First-principles data

Ir2NiO6 (P42/mnm, no. 136), (1 0 0)-oriented surface, film 8.9 angstroms in thickness
functional: DFT-PBEsol
surface formation energy: 1.82 J/m^2

Y3PdZn2 (P4/mmm, no. 123), neutral interstitial N atom, 24-atom host supercell
functional: DFT-HSE06
mean density of states in a window of roughly ±0.4 eV centred on EF: 0.510 states/eV per atom